Calculated properties

We ran DFT-r2SCAN on KNbMoO6 [R3m] and found that its magnetic moment per atom is 0.00 Bohr magnetons per atom.
We ran rev-vdW-DF2 on TlSnClF<sub>2</sub> [Amm2] and found that its magnetic moment per atom is 0.00 Bohr magnetons per atom.